DFT results

* Ca4Al6O13 [I-43m, #217], Ti_Ca, on 1 of 8 sublattice sites: DFT (PBEsol) (remark: doubtful: the moment doesn't fit the electron count, so bands are partly filled on this k-mesh) total magnetic moment per cell 1.75 Bohr magnetons, highest spin moment of any atom 1.199 Bohr magnetons
* MnPd4Cu4 [I4/mmm, #139], (100)-oriented surface, 7.9-Å-thick slab: HSE06 hybrid DFT calculated E_gap 0.00 eV